isolated slab of 10 cation layers cleaved from bulk rutile TiO₂ (P42/mnm) along the (001) plane, 2×2 lateral cell, per face 2 × 3 O taken out and 2 × 2 N put in their place, per 84 Å² cell | r2SCAN+rVV10 (remark: not checked against measurements) | cation layer 1–2 spacing (numbering from the higher-E_vac side): 1.710 Å | cation layer 2–3 spacing (numbering from the higher-E_vac side): 1.295 Å | cation layer 3–4 spacing (numbering from the higher-E_vac side): 1.613 Å | cation layer 4–5 spacing (numbering from the higher-E_vac side): 1.383 Å | cation layer 5–6 spacing (numbering from the higher-E_vac side): 1.541 Å | cation layer 6–7 spacing (numbering from the higher-E_vac side): 1.464 Å